[r²SCAN] Ba4SbI2Cl3 (space group Cm, monoclinic): mean separation ⟨d⟩ between iodine and its 3 closest neighbors = 3.533 Å, mean separation ⟨d⟩ between chlorine and its 3 closest neighbors = 3.165 Å
[r²SCAN+D3(BJ)] Sr2Ca2I3Br5 (space group Cm): mean separation ⟨d⟩ between iodine and its 3 closest neighbors = 3.182 Å, mean separation ⟨d⟩ between bromine and its 3 closest neighbors = 2.992 Å
[r²SCAN+D3(BJ)] Bi4Se4ICl3 (space group Cm, monoclinic): mean separation ⟨d⟩ between iodine and its 3 closest neighbors = 3.241 Å, mean separation ⟨d⟩ between chlorine and its 3 closest neighbors = 2.936 Å
[HSE06+D3] Ca3At2I4 (space group P-1, triclinic): mean separation ⟨d⟩ between iodine and its 3 closest neighbors = 3.146 Å
[r²SCAN] Ti2HgI4 (space group C2/m, monoclinic): mean separation ⟨d⟩ between iodine and its 3 closest neighbors = 2.871 Å
[r²SCAN+rVV10] Ge4I3Br5 (space group Cm): mean separation ⟨d⟩ between iodine and its 3 closest neighbors = 3.001 Å, mean separation ⟨d⟩ between bromine and its 3 closest neighbors = 2.840 Å
[r²SCAN+D3(BJ)] V4I5Br3 (space group Cm, monoclinic) (remark: not the ground state): mean separation ⟨d⟩ between iodine and its 3 closest neighbors = 2.829 Å, mean separation ⟨d⟩ between bromine and its 3 closest neighbors = 2.670 Å